At the DFT (PBE) level, Nb2O5 (Pmmn) shows a total-energy difference E − E_I4/mmm of -117.0 meV/atom.
At the DFT (PBEsol) level, tantala (Cmmm) shows a total-energy difference E − E_I4/mmm of -149.8 meV/atom.